Computed values

Formula	Symmetry	Method	Remark	top zone-centre optical mode [1/cm]
Ba2ScHfO6	Fm-3m	DFT-PBEsol	without LO-TO splitting	756